DFT results

crystal  space group  case  expt.  functional  result
YbVO3  Pnma  -  -  HSE06  calculated band gap 1.36 eV
InV2O5  Cmcm  -  -  Boltzmann equation in r2SCAN  share of the lattice thermal conductivity that is tunnelling between modes at 300 K by the Boltzmann equation in r2SCAN 10.76 %; mean width of the phonons, as a share of their frequency, in r2SCAN at 300 K 3.5 %
rhombohedral AlGeSe  R3̄m  -  -  HSE06  calculated least direct gap 1.41 eV; calculated band gap with spin-orbit coupling 1.30 eV
Ra2BaO3  P-3m1  (10-12) surface  -  r2SCAN  ionization energy 2.99 eV
orthorhombic Ga₅Rh₆Y₃ (011)  Pmmn  -  -  r2SCAN  work function 4.09 eV
orthorhombic NbHfB₂  Amm2  -  -  r2SCAN  density 10.03 g/cm³; energy above competing phases 8 meV/atom; cohesive energy 7.12 eV/atom; states at Fermi level 0.33 per eV per atom
monoclinic CdAg₂SiTe₃S  Cm  -  -  r2SCAN  lattice thermal conductivity along a at 300 K by the Boltzmann equation in r2SCAN 0.79 W/(m K); lattice thermal conductivity along b at 300 K by the Boltzmann equation in r2SCAN 0.76 W/(m K); lattice thermal conductivity along c at 300 K by the Boltzmann equation in r2SCAN 0.76 W/(m K); free path beyond which half of the heat is carried at 300 K by the Boltzmann equation in r2SCAN 43.8 nm; mean lattice thermal conductivity with one isotope of each element at 300 K by the Boltzmann equation in r2SCAN 0.75 W/(m K); share of the heat-carrying phonons' scattering that is by four-phonon collisions at 300 K by the Boltzmann equation in r2SCAN 23.1 %
monoclinic GaCdCuS₃  Cm  -  -  HSE06  formation energy -0.72 eV/atom
rhombohedral ZnCd₄Se₅  R3m  -  -  Boltzmann transport with scattering in proportion to the density of states (r2SCAN's bands fitted to HSE06's, with spin-orbit coupling)  Seebeck coefficient with 10²¹ holes per cm³ at 600 K, with scattering in proportion to the density of states 37 μV/K
monoclinic MgAg₂SiSeS₃  Cm  -  -  r2SCAN  shear modulus 17 GPa; Young's modulus 47 GPa
orthorhombic RhHf₃O (130)  Cmcm  -  -  r2SCAN  surface energy 1.80 J/m2
Cu2BeSnS4  I-4  temperature: 300  -  Boltzmann equation in r2SCAN  mean lattice thermal conductivity at 300 K by the Boltzmann equation in r2SCAN 6.94 W/(m K); lattice thermal conductivity in its worst direction at 300 K by the Boltzmann equation in r2SCAN 6.91 W/(m K); ratio of the best direction's lattice thermal conductivity to the worst's at 300 K by the Boltzmann equation in r2SCAN 1.01; mean width of the phonons, as a share of their frequency, at 300 K by the Boltzmann equation in r2SCAN 2.35 %; share of the lattice thermal conductivity that is tunnelling between modes at 300 K by the Boltzmann equation in r2SCAN 1.80 %
cubic Zn₃MgS₄  P4̄3m  temperature: 300, mass of: Mg, mass: 112.4  -  Boltzmann equation in the hybrid HSE06, with Mg's mass set to 112.4  share of the lattice thermal conductivity that is tunnelling between modes at 300 K by the Boltzmann equation in HSE06, with one element's mass changed 0.87 %; share of the heat-carrying phonons' scattering that is by four-phonon collisions at 300 K by the Boltzmann equation in HSE06, with one element's mass changed 14.1 %; free path beyond which half of the heat is carried at 300 K by the Boltzmann equation in HSE06, with one element's mass changed 288.7 nm; lattice thermal conductivity along a at 300 K by the Boltzmann equation in HSE06, with one element's mass changed 21.85 W/(m K); lattice thermal conductivity along b at 300 K by the Boltzmann equation in HSE06, with one element's mass changed 21.85 W/(m K); lattice thermal conductivity along c at 300 K by the Boltzmann equation in HSE06, with one element's mass changed 21.85 W/(m K)
tetragonal TiFeSbO₆  P4₂nm  -  -  r2SCAN+U  largest atomic moment 4.04 μB; magnetisation 0.00 T; lead of parallel spins over the best other order -10 meV per magnetic atom
5H-AlCaSi  P6̄m2  -  -  r2SCAN  formation energy -0.45 eV/atom
MgPdTe  F-43m  -  -  r2SCAN+rVV10  shear modulus 25 GPa; Young's modulus 68 GPa
tetragonal Sn₃Fe₂CdCu₆S₁₂  I4̄  -  -  HSE06  calculated band gap 1.29 eV
cubic GaCoMnV  F4̄3m  spin-paired calculation  -  r2SCAN  shear modulus 135 GPa; Young's modulus 339 GPa
tetragonal In₂GeS  I4̄2d  -  -  r2SCAN  lattice thermal conductivity along a at 300 K by the Boltzmann equation in r2SCAN 8.14 W/(m K); lattice thermal conductivity along b at 300 K by the Boltzmann equation in r2SCAN 8.14 W/(m K); lattice thermal conductivity along c at 300 K by the Boltzmann equation in r2SCAN 7.77 W/(m K); free path beyond which half of the heat is carried at 300 K by the Boltzmann equation in r2SCAN 117.2 nm; mean lattice thermal conductivity with one isotope of each element at 300 K by the Boltzmann equation in r2SCAN 8.12 W/(m K); share of the heat-carrying phonons' scattering that is by four-phonon collisions at 300 K by the Boltzmann equation in r2SCAN 20.0 %
orthorhombic BeCdSe₂  Pna2₁  -  -  r2SCAN  calculated Kane energy of the transition across the least direct gap 3.12 eV
zircon-type dysprosium orthoarsenate  -  -  -  Boltzmann equation in r2SCAN  share of the lattice thermal conductivity that is tunnelling between modes at 300 K by the Boltzmann equation in r2SCAN 3.00 %; ratio of the best direction's lattice thermal conductivity to the worst's at 300 K by the Boltzmann equation in r2SCAN 1.28; lattice thermal conductivity in its worst direction at 300 K by the Boltzmann equation in r2SCAN 10.14 W/(m K); mean width of the phonons, as a share of their frequency, at 300 K by the Boltzmann equation in r2SCAN 1.30 %; mean lattice thermal conductivity in r2SCAN at 300 K 11.08 W/(m K)
chalcopyrite AgInSe2  I-42d  -  formation enthalpy = -241.8 kJ/mol  r2SCAN  formation energy -0.54 eV/atom
tetragonal Al₄Au₄Ba  I4/m  -  -  r2SCAN  volume 21.1 Å³/atom
GeS2  Ibam  -  -  r2SCAN+rVV10, harmonic  lowest optical phonon at Γ (negative if imaginary) by r2SCAN 78 cm⁻¹; highest phonon at Γ without the LO shift by r2SCAN 455 cm⁻¹; lowest phonon among the waves that double the cell (negative if imaginary) by r2SCAN 17 cm⁻¹; most imaginary phonon (negative, or 0 if there is none) by r2SCAN 0 cm⁻¹; top of the phonon spectrum by r2SCAN 455 cm⁻¹; mean phonon frequency by r2SCAN 234 cm⁻¹
triclinic ferrous molybdate  P1̄  -  -  r2SCAN  calculated band gap 0.24 eV
chalcopyrite-type CuPN₂  -  wavelength: 589  -  HSE06  refractive index at 589 nm on HSE06's bands 2.30; birefringence at 589 nm on HSE06's bands 0.015
Ca4ZnO5  I4/m  -  -  r2SCAN  shear modulus 73 GPa; Young's modulus 183 GPa
cubic In₅Se₈  F4̄3m  -  -  r2SCAN  calculated band gap 0.00 eV
Ba2In2Se5  Pbca  -  -  r2SCAN+rVV10  bulk modulus 33 GPa
Ba7Ti2Nb4O21  R-3m  -  -  r2SCAN  net magnetic moment 0.00 μB/atom
tetragonal ZnCdMg₃₀O₃₂  P4/mmm  -  -  HSE06  calculated band gap 5.73 eV
ZnSe  P63mc  temperature: 300, mass of: Se, mass: 32.1  -  Boltzmann equation in the hybrid HSE06, with Se's mass set to 32.1  mean lattice thermal conductivity at 300 K by the Boltzmann equation in HSE06, with one element's mass changed 24.21 W/(m K); lattice thermal conductivity in its best direction at 300 K by the Boltzmann equation in HSE06, with one element's mass changed 26.27 W/(m K); lattice thermal conductivity in its worst direction at 300 K by the Boltzmann equation in HSE06, with one element's mass changed 20.08 W/(m K); ratio of the best direction's lattice thermal conductivity to the worst's at 300 K by the Boltzmann equation in HSE06, with one element's mass changed 1.31; mean lattice thermal conductivity with one isotope of each element at 300 K by the Boltzmann equation in HSE06, with one element's mass changed 26.74 W/(m K); mean width of the phonons, as a share of their frequency, at 300 K by the Boltzmann equation in HSE06, with one element's mass changed 1.83 %